1. dried amorphous SiO2, with strained, exposed Si and 1.4 free OH per nm², reaction BCl3 → BCl2* + Cl* (opening one of the surface's Si-O bonds), 1.45 nm² cell: r²SCAN+rVV10 (remark: one patch of a glass that a learned potential made; the slab has a lower form) partial charge of the reacting Si atom at the transition state from Bader analysis 3.30 e, partial charge of the reacting O atom at the transition state from Bader analysis -1.64 e, partial charge of the reacting B atom at the transition state from Bader analysis 2.13 e, partial charge of the reacting Cl atom at the transition state from Bader analysis -0.71 e